According to DFT-PBEsol, Bi substituting for P (next to 6 Nb) in Ta3Nb5As3P5 (P1) (1 in 10) has a density of states within about 0.4 eV of the Fermi level of 0.247 states/eV per atom. At the DFT-r2SCAN level, Bi substituting for Ta in α-Ta2C (P-3m1) (1 in 18) shows a substitution energy of 5.67 eV. According to DFT (LDA), a neutral O interstitial defect (O_i) in Mg14YSc (P4/mmm) (64-atom cell, from the pure elements) (remark: doubtful: it includes the strain energy of another functional's geometry) has a formation energy of -4.67 eV. At the r2SCAN+rVV10 level, W substituting for Zr (W_Zr) in YZrCo2 (P4/mmm) (1 in 8) shows a substitution energy of 1.41 eV. According to DFT-PBEsol, Na3LaAs2 (C2/m) has a volume of 23.6 Å³/atom. At the DFT-PBEsol level, Pb substituting for As in MgPd7Sb2As2 (C2/m) (1 in 8) shows a density of states within about 0.4 eV of the Fermi level of 0.454 states/eV per atom. According to DFT-PBEsol, Nb3B2(101) surface (P4/mbm) (8.7 Å film) has a surface energy of 3.62 J/m2. At the DFT-PBEsol level, Ga3Al2PSb4 (R3m) shows a calculated band gap of 0.00 eV. At the optPBE-vdW level, neutral antisite Ga on the Se sublattice (Ga_Se) (site 2 of 3) in Ga8TeSe3S4 (Pm) (32-atom cell) shows a calculated gap between filled and empty levels of 0.000 eV. According to r2SCAN+SOC, Ir5ZnAl4 (P4/mmm) has a density of states within about 0.4 eV of the Fermi level of 0.142 states/eV per atom. At the DFT-PBEsol level, Pd4Cu5(110) surface (I4/mmm) (17.0 Å film) shows a work function of 4.94 eV. At the DFT-PBEsol level, neutral antisite Ga on the Fe sublattice (Ga_Fe) in Y3Fe4Ga4 (I-42m) (33-atom cell) shows a density of states within about 0.4 eV of the Fermi level of 0.890 states/eV per atom, a spin polarisation near the Fermi level of -22.74 % and a largest spin moment on one atom of 1.560 μB. According to MACE-MPA-0 (machine-learned potential), AlGaNb2O8 (P-1) has a shear modulus (Hill average) of 67.66 GPa, a Young's modulus (Hill average) of 180.7 GPa, a highest zone-centre vibration of the computed cell of 783.4 cm⁻¹, a Poisson's ratio (Hill average) of 0.336, a longitudinal speed of sound in a polycrystal of 7.208 km/s and a transverse speed of sound in a polycrystal of 3.585 km/s. According to vdW-DF-cx, Al substituting for Ga (Al_Ga) in Nb2GaC MAX phase (P63/mmc) (1 in 8) has a density of states within about 0.4 eV of the Fermi level of 0.404 states/eV per atom. According to PET-MAD-S 1.6 (machine-learned potential), a neutral Sc interstitial in Ca4Y3ScTe8 (R-3m) (32-atom cell, from the pure elements) has a formation energy of 2.65 eV. At the DFT-HSE06 level, a neutral Ag self-interstitial (Ag_i) in AgPbSeF (P4/nmm) (32-atom cell) shows a calculated widest gap near the Fermi level of 1.732 eV and a calculated gap between filled and empty levels of 0.000 eV. According to MS-PBEl, Si substituting for In (Si_In) in V4InAlC2 (P-6m2) (1 in 4) has a density of states within about 0.4 eV of the Fermi level of 0.594 states/eV per atom. According to DFT-r2SCAN, Rb2N3I(100) surface (P4/mbm) (12.4 Å film) has an ionization potential of 5.53 eV. According to r2SCAN+D3(BJ), TaTi2SnS8 (P2/m) has a density of states within about 0.4 eV of the Fermi level of 0.314 states/eV per atom. According to DFT-r2SCAN, Sb substituting for Ge (Sb_Ge) in Hf3Ge2 (P4/mbm) (1 in 12) has a density of states within about 0.4 eV of the Fermi level of 0.584 states/eV per atom. According to PET-MAD-S 1.6+D3(BJ) (machine-learned potential), CdZn2SSe2(100) surface (I-4m2) (6.0 Å film) has a surface energy of 0.59 J/m2. At the DFT-PBEsol level, Zn substituting for Ga (Zn_Ga) (site 2 of 3) in La2NiGa8 (Cmmm) (1 in 24) shows a substitution energy of 0.36 eV. At the DFT-PBEsol level, B substituting for Ga (6-fold site) in InGa3Al2Sb6 (P2) (1 in 12) shows a mean distance from the doped site to its 6 nearest neighbours of 2.669 Å and a change in volume per atom of -0.525 %. At the MS-B86bl level, Ti2Nb4Mo8AlAg (C2/m) (remark: doubtful: it includes the strain energy of another functional's geometry) shows an energy of mixing from TiNb2Mo4Al and TiNb2Mo4Ag in the R-3m structure of -4.462 meV/atom. At the SOGGA level, Au2Sn(101) surface (I4/mmm) (13.6 Å film) shows a surface energy of 0.91 J/m2. According to r2SCAN+SOC, Bi substituting for As (Bi_As) in CaPd2PAs (I4mm) (1 in 9) has a density of states within about 0.4 eV of the Fermi level of 0.386 states/eV per atom. At the vdW-DF2 level, a two-dimensional crystal of SnPtSSe3 (Cm) (2 layers) shows a calculated smallest direct gap of 0.811 eV. According to DFT-HSE06, HfTi3Si4 (Pmc21) has a density of states within about 0.4 eV of the Fermi level of 0.252 states/eV per atom. According to DFT-r2SCAN, EuCuGa3(100) surface (I4mm) (4.2 Å film) (remark: not the ground state) has a surface energy of 1.10 J/m2. According to DFT-r2SCAN, Sc2SiSe (Cmcm) has a lattice constant a of 3.880 Å, a lattice constant b of 21.05 Å, a lattice constant c of 3.757 Å, a density of 4.264 g/cm³, a mean distance to the nearest neighbour of 2.664 Å and a shortest distance between two atoms of 2.524 Å. According to DFT-r2SCAN, Cr substituting for Ta (Cr_Ta) in cubic double perovskite Sr2AlTaO6 (1 in 4) has a calculated widest gap near the Fermi level of 1.540 eV and a calculated gap between filled and empty levels of 0.000 eV. At the DFT-HSE06 level, Sn substituting for In (Sn_In) (site 7 of 8) in In8P4As3Sb (Cm) (1 in 16) shows a calculated gap between filled and empty levels of 0.000 eV.